cleavage of iodine from surface-bound SiCl3I, with SiCl3 and I both staying adsorbed, on NbSi2(10-12) terminated by silicon was studied in harmonic transition-state theory on RPBE//rev-vdW-DF2 (remark: the reactant is unbound in this method, so this means little), where its log10 of the rate constant of the forward reaction in s⁻¹ at 200 °C equals 9.1, its log10 of the rate constant of the forward reaction in s⁻¹ at 300 °C equals 9.7 and its log10 of the rate constant of the forward reaction in s⁻¹ at 400 °C equals 10.2.

Within harmonic transition-state theory on optB88-vdW//rev-vdW-DF2, the reaction Al(N(CH3)2)2(Me-amd)* → Al(N(CH3)2)(Me-amd)* + N(CH3)2* on Al-terminated RuAl(100) (Me-amd: N,N'-dimethylacetamidinate) (remark: the same calculation in rev-vdW-DF2 missed its lab check on barriers) is found to have a log10 of the rate constant of the forward reaction in s⁻¹ at 200 °C of 3.8, a log10 of the rate constant of the forward reaction in s⁻¹ at 300 °C of 5.6, a log10 of the rate constant of the forward reaction in s⁻¹ at 400 °C of 6.8, a log10 of the backward rate constant in site⁻¹ s⁻¹ at 300 °C and unit coverages of 8.5 and a base-10 logarithm of the reactive sticking coefficient at 300 °C of 0.0.

scission of surface-bound CCHC(O)CHCC into surface-bound CCCHCO and CHC on Mo(110) was studied in harmonic transition-state theory on r2SCAN+rVV10//rev-vdW-DF2 (remark: the same calculation in rev-vdW-DF2 missed its lab check on barriers), where its log10 of the rate constant of the forward reaction in s⁻¹ at 200 °C equals 2.1, its log10 of the rate constant of the forward reaction in s⁻¹ at 300 °C equals 4.1, its log10 of the rate constant of the forward reaction in s⁻¹ at 400 °C equals 5.5 and its log10 of the backward rate constant in site⁻¹ s⁻¹ at 300 °C and unit coverages equals -1.1.

the surface reaction CH3CH* → CH3* + CH* on the Si termination of HfSi(210) indexed with b < c < a was studied in harmonic transition-state theory on rev-vdW-DF2 (remark: this method missed its lab check on barriers), where its log10 of the rate constant of the forward reaction in s⁻¹ at 200 °C equals -1.7, its log10 of the rate constant of the forward reaction in s⁻¹ at 300 °C equals 1.1, its log10 of the rate constant of the forward reaction in s⁻¹ at 400 °C equals 3.1 and its log10 of the backward rate constant in site⁻¹ s⁻¹ at 300 °C and unit coverages equals 5.1.

the reaction Mo(N(CH3)2)(NH3)* → Mo(N(CH3)2)* + NH3* on Mo/N-terminated β-Mo2N(001) was studied in harmonic transition-state theory on rev-vdW-DF2 (remark: this method missed its lab check on barriers), where its log10 of the rate constant of the forward reaction in s⁻¹ at 200 °C equals 5.8, its log10 of the rate constant of the forward reaction in s⁻¹ at 300 °C equals 7.0 and its log10 of the rate constant of the forward reaction in s⁻¹ at 400 °C equals 7.9.

the elementary step cyclo[CH(O)CH2CHCHCHCH]* → cyclo[CCHCH2CH(O)CHCH]* + H* on the Ru(10-15) surface was studied in harmonic transition-state theory on RPBE//rev-vdW-DF2, where its log10 of the rate constant of the forward reaction in s⁻¹ at 200 °C equals 7.0, its log10 of the rate constant of the forward reaction in s⁻¹ at 300 °C equals 8.1, its log10 of the rate constant of the forward reaction in s⁻¹ at 400 °C equals 8.9 and its log10 of the backward rate constant in site⁻¹ s⁻¹ at 300 °C and unit coverages equals 9.4.

Within harmonic transition-state theory on optB88-vdW//rev-vdW-DF2, cleavage of oxygen from surface-bound OSiO, with SiO and O both staying adsorbed, on NiSi2(111) terminated by silicon (remark: the same calculation in rev-vdW-DF2 missed its lab check on barriers) is found to have a log10 of the rate constant of the forward reaction in s⁻¹ at 200 °C of -5.2, a log10 of the rate constant of the forward reaction in s⁻¹ at 300 °C of -1.9, a log10 of the rate constant of the forward reaction in s⁻¹ at 400 °C of 0.5 and a log10 of the backward rate constant in site⁻¹ s⁻¹ at 300 °C and unit coverages of 8.2.

CH3N(CH2)CH2CH2N(CH3)CH3(a) → CH3N(CH2)CH2CHN(CH3)CH3(a) + H(a) on CoSi(100)-Co/Si was studied in harmonic transition-state theory on RPBE//rev-vdW-DF2, where its log10 of the rate constant of the forward reaction in s⁻¹ at 200 °C equals 5.6, its log10 of the rate constant of the forward reaction in s⁻¹ at 300 °C equals 7.2, its log10 of the rate constant of the forward reaction in s⁻¹ at 400 °C equals 8.4 and its log10 of the backward rate constant in site⁻¹ s⁻¹ at 300 °C and unit coverages equals 9.1.

Within harmonic transition-state theory on optB88-vdW//rev-vdW-DF2, the surface reaction CH2CHCH2O(ads) + O(ads) → CH2CHCHO(ads) + OH(ads) on Cu(111) (remark: the same calculation in rev-vdW-DF2 missed its lab check on barriers) is found to have a log₁₀(k1/s⁻¹), forward step, per site with θ = 1 for each adsorbed reactant, T = 200 °C of 5.9, a log₁₀(k1/s⁻¹), forward step, per site with θ = 1 for each adsorbed reactant, T = 300 °C of 7.1, a log₁₀(k1/s⁻¹), forward step, per site with θ = 1 for each adsorbed reactant, T = 400 °C of 7.9 and a log10 of the backward rate constant in site⁻¹ s⁻¹ at 300 °C and unit coverages of 3.7.

Within harmonic transition-state theory on optB88-vdW//rev-vdW-DF2, the reaction CoH(PF3)4* → CoH(PF3)3* + PF3* on Si-terminated CoSi2(111) (remark: the same calculation in rev-vdW-DF2 missed its lab check on barriers) is found to have a log10 of the rate constant of the forward reaction in s⁻¹ at 200 °C of -2.0, a log10 of the rate constant of the forward reaction in s⁻¹ at 300 °C of 0.8, a log10 of the rate constant of the forward reaction in s⁻¹ at 400 °C of 2.8, a log10 of the backward rate constant in site⁻¹ s⁻¹ at 300 °C and unit coverages of -9.4 and a base-10 logarithm of the reactive sticking coefficient at 300 °C of -10.7.

Within harmonic transition-state theory on r2SCAN+rVV10//rev-vdW-DF2, the reaction Rh(Me-amd)(CO)* → Rh(CO)* + Me-amd* on Si-terminated MnP-type RhSi(011) (axes b < a < c) (Me-amd: N,N'-dimethylacetamidinate) (remark: the same calculation in rev-vdW-DF2 missed its lab check on barriers) is found to have a log10 of the rate constant of the forward reaction in s⁻¹ at 200 °C of 8.0, a log10 of the rate constant of the forward reaction in s⁻¹ at 300 °C of 8.8, a log10 of the rate constant of the forward reaction in s⁻¹ at 400 °C of 9.3 and a log10 of the backward rate constant in site⁻¹ s⁻¹ at 300 °C and unit coverages of 9.4.

the step AlI* + H* ⟶ HI* + Al* on the mixed Al/Ni-terminated NiAl(110) slab was studied in harmonic transition-state theory on optB88-vdW//rev-vdW-DF2 (remark: the same calculation in rev-vdW-DF2 missed its lab check on barriers; only an estimate, as no saddle converged), where its log₁₀(k1/s⁻¹), forward step, per site with θ = 1 for each adsorbed reactant, T = 200 °C equals -8.8, its log₁₀(k1/s⁻¹), forward step, per site with θ = 1 for each adsorbed reactant, T = 300 °C equals -4.8, its log₁₀(k1/s⁻¹), forward step, per site with θ = 1 for each adsorbed reactant, T = 400 °C equals -2.0 and its log10 of the backward rate constant in site⁻¹ s⁻¹ at 300 °C and unit coverages equals 10.9.